First-principles data

According to r²SCAN, tetragonal Cs5Rb2Ni2F11 (I4/mmm) has a formation energy per atom of -2.74 eV atom⁻¹.
At the r²SCAN+rVV10 level, rhombohedral RhTe (R-3m) shows a magnetization M of 0.00 μ_B/atom.
At the r²SCAN+rVV10 level, monoclinic ZnNiS2 (Pc) shows a formation energy per atom of -0.63 eV atom⁻¹.
At the r²SCAN level, tetragonal Mg2BeAs2 (P-4m2) shows a volume per atom of 20.0 Å3/atom.